Simulation summary

When TiPt₄Al₃ in No. 123 is calculated with LDA (VWN), the density of states within about 0.2 eV of the Fermi energy is 0.472 states/eV per atom.

When Sc₄Ir₃ in No. 166 (uniaxial strain ∥ [112̄0]: -0.5%) is calculated with PBEsol, the density of states within about 0.2 eV of the Fermi energy is 0.571 states/eV per atom, the E_strained − E_unstrained is 0.185 meV per atom and the axial stress under uniaxial loading (tensile positive) is -0.681 GPa.

When CdAuP in P63/mmc is calculated with SCAN, the density of states within about 0.2 eV of the Fermi energy is 0.270 states/eV per atom.

We ran HSE06 on MnRh₂Pt₆ in No. 12 (remark: not the ground state) and found that its density of states within about 0.2 eV of the Fermi energy is 0.666 states/eV per atom, its degree of spin polarisation around EF is 7.97 % and its largest on-site spin moment is 4.273 μB.

When ZrMo₂CrN₄ in No. 156 is calculated with r2SCAN, the density of states within about 0.2 eV of the Fermi energy is 0.323 states/eV per atom, the degree of spin polarisation around EF is 5.06 % and the largest on-site spin moment is 2.681 μB.

We ran HSE06 on MnCo7 in Im-3m and found that its density of states within about 0.2 eV of the Fermi energy is 0.391 states/eV per atom, its degree of spin polarisation around EF is -45.26 % and its largest on-site spin moment is 3.923 μB.

When Eu₂Au₄AgSn₃ in No. 115 is calculated with HSE06, the density of states within about 0.2 eV of the Fermi energy is 0.305 states/eV per atom, the degree of spin polarisation around EF is 0.34 % and the largest on-site spin moment is 7.007 μB.

When LaSc₂ZnN in No. 123 is calculated with PBEsol+U+D3(BJ), the density of states within about 0.2 eV of the Fermi energy is 0.816 states/eV per atom, the Voigt–Reuss–Hill shear modulus is 55.85 GPa, the Young's modulus E in the Hill approximation is 140.5 GPa, the elastic stiffness coefficient c11 is 186.6 GPa, the elastic stiffness coefficient c12 is 78.24 GPa and the elastic stiffness coefficient c13 is 31.62 GPa.